First-principles data

WC run on GaAl2Sb3 (P3m1), (11-20) surface, 4.3 Å film (remark: doubtful: it includes the strain energy of another functional's geometry) finished: surface energy γ = 0.54 J m-2
revPBE run on rhombohedral GaAlPSb (R3m, no. 160), (11-20)-oriented surface, film 8.2 angstroms in thickness (remark: doubtful: it includes the strain energy of another functional's geometry) finished: surface energy γ = 0.39 J m-2
DFT (PBE) run on palladium, (110)-oriented surface, film 6.8 angstroms in thickness (remark: doubtful: it includes the strain energy of another functional's geometry) finished: surface energy γ = 1.56 J m-2; vs experimental value: Pd (fcc, Fm-3m): mean surface energy = 2.1 J/m²
r2SCAN meta-GGA run on B2 AgY, (110)-oriented surface, film 12.7 angstroms in thickness finished: surface energy γ = 1.08 J m-2